AlGaN2 (space group P3m1) by MN15 (remark: doubtful: it includes the strain energy of another functional's geometry) → ΔE (vs. P-4m2 phase) -8.36 meV per atom
aluminum monoxycarbide (space group I-42d) by MS2 (remark: doubtful: it includes the strain energy of another functional's geometry) → ΔE (vs. P-4m2 phase) 0.08 meV per atom
AlInSb2 (space group I-42d) by DFT-LDA (remark: doubtful: it includes the strain energy of another functional's geometry) → ΔE (vs. P-4m2 phase) -9.47 meV per atom
chalcopyrite silver aluminum selenide by MACE-MPA-0 (machine-learned potential) → ΔE (vs. P-4m2 phase) -34.79 meV per atom
AlGaP2 (space group R3m) by PBEsol+D3(BJ) → ΔE (vs. P-4m2 phase) -0.92 meV per atom
MgZnSe2 (space group I-42d) by WC (remark: doubtful: it includes the strain energy of another functional's geometry) → ΔE (vs. P-4m2 phase) -5.36 meV per atom
CdMgSe2 (space group Pmc2_1) by PET-OMAD-S+D3(BJ) (machine-learned potential) → ΔE (vs. P-4m2 phase) -1.05 meV per atom
chalcopyrite GaInP2 by r2SCAN meta-GGA → ΔE (vs. P-4m2 phase) -17.57 meV per atom
HZO (space group Cmmm) by r2SCAN meta-GGA → ΔE (vs. P-4m2 phase) 11.39 meV per atom
ZnBeTe2 (space group Pmn2_1) by PBE0 (remark: doubtful: it includes the strain energy of another functional's geometry) → ΔE (vs. P-4m2 phase) -6.87 meV per atom
CuPt-ordered AlGaAs2 (space group R3m) by PET-MAD-S 1.6 (machine-learned potential) → ΔE (vs. P-4m2 phase) -1.66 meV per atom
Cd2SSe (space group I-42d) by DFT (PBEsol) → ΔE (vs. P-4m2 phase) -3.21 meV per atom
CdMgS2 (space group R3m) by AM05 → ΔE (vs. P-4m2 phase) 0.96 meV per atom